Calculated properties

G0W0@ωB97X-D3(BJ)//ωB97X-D3(BJ) gives gaseous Y(OMe) (name: methoxoyttrium) (remark: not checked against measurements) a binding energy of occupied level 1 (counted from the highest, with levels of like energy grouped) of 5.9 eV, a binding energy of occupied level 2 (counted from the highest, with levels of like energy grouped) of 10.9 eV, a binding energy of occupied level 3 (counted from the highest, with levels of like energy grouped) of 15.1 eV, a binding energy of occupied level 4 (counted from the highest, with levels of like energy grouped) of 15.5 eV, a binding energy of occupied level 5 (counted from the highest, with levels of like energy grouped) of 21.9 eV and a binding energy of occupied level 6 (counted from the highest, with levels of like energy grouped) of 29.5 eV. transition-state theory on HSE06-D3(BJ)//r2SCAN+rVV10 with a ωB97M-V cluster correction gives the etch step (*Ge)2(*GeH)GeH + N2O(g) → (*Ge)2GeH-O-*GeH + N2(g) (N2O inserting O into the Ge-Ge dimer bond) on germanium (100) surface in the 2×1 reconstruction with one hydrogen atom at each end of every dimer (in-plane cell area of 1.28 nm²) (remark: r2SCAN+rVV10 missed its lab check on barriers; a lower path may exist) a log10 of the rate of crossing the barrier in s⁻¹ (from the gas at 1 Torr, per free site, 25 °C) of -29.4, a log10 of the rate of crossing the barrier in s⁻¹ (from the gas at 1 Torr, per free site, 250 °C) of -15.5, a log10 of the rate of crossing the barrier in s⁻¹ (from the gas at 1 Torr, per free site, 600 °C) of -8.0, a log10 of the rate constant of crossing the barrier in s⁻¹ (from the adsorbed state, 25 °C) of -22.2 and a log10 of the rate constant of crossing the barrier in s⁻¹ (from the adsorbed state, 250 °C) of -7.7. optB86b-vdW on r2SCAN geometries predicts that Sc on Al's site in TiAl3 (space group I4/mmm) (the lowest of the inequivalent sites) (remark: not checked against measurements) has a solution energy (against bulk Sc and bulk Al) of 0.45 eV. PBE0-D3(BJ)/SMD//B3LYP-D4 predicts that HF2⁻ attack on the Si-Si bond of Si(OH)3-SiH2BH3⁻ in water (cluster model of B-doped silicon) (1 M etchant, 3 more waters treated explicitly, associative channel) (remark: this method missed its lab check; the change with temperature is unreliable; continuum solvation is poor at so high a charge) has a log10 of the Eyring rate per bond in s⁻¹ (80 °C, 1 mol/L of etchant) of -7.1. PBEsol on rescaled r2SCAN geometries gives migration of the I interstitial in tungsten (W) (space group Pm-3n, no. 223) (remark: not checked against measurements; the small cell strains the interstitial, raising its energy; the small cell strains the saddle, raising its energy) a migration barrier for diffusion in three dimensions (without zero-point energy) of 0.81 eV and a migration barrier for diffusion in three dimensions (with zero-point energy from r2SCAN) of 0.81 eV. TASK gives a P vacancy near the interface of pseudomorphic In0.5Ga0.5As on InP(001) (5.2 Å into the InP from interface 1, at a site bonded to 4 In) (remark: one site in one model; one charge is only metastable; the same calculation in HSE06 missed its lab check) a transition level above valence band of In0.5Ga0.5As (+3/+2) of -0.24 eV, a transition level above valence band of In0.5Ga0.5As (+3/+1) of -0.48 eV and a transition level above valence band of In0.5Ga0.5As (+2/+1) of -0.72 eV. rev-vdW-DF2 predicts that SiH2I2(ad) → SiHI2(ad) + H(ad) on RuSi(110) (CsCl prototype, Ru/Si-terminated) with TMM precoverage 2.1 nm⁻² (0.97 nm² cell, tmm: trimethylenemethane) (remark: this method missed its lab check on clean surfaces' barriers; the surface itself rearranges; the layer rearranges into a higher form than its reference, and a lower one may exist; it may split as it lands; the barrier may be too low, as DFT didn't follow the whole path) has an activation barrier from the adsorbed reactant of 0.11 eV. ωB97M-V//r2SCAN+rVV10 with a CCSD(T) cluster correction predicts that the etch step (*O)3Si(OH) + HF(g) → (*O)3SiF + H2O(g) (HF replacing OH) on a-SiO2 with 4.1 OH/nm² (initial Si site coordination: 4 O at 1.60/1.63/1.64/1.64 Å, A_cell = 1.45 nm²) (remark: not checked against measurements; one patch of a glass that a learned potential made; one site of one small amorphous model; the surface is metastable, as it has a lower form) has an adsorption energy before reaction (negative if bound) of -0.57 eV.